Task: estimate the GGA-PBEsol result for a (0001)-oriented surface of SrLa₄Ti₄O₁₅ (space group P3̄c1).
Answer: ionization potential (IP) 5.4 eV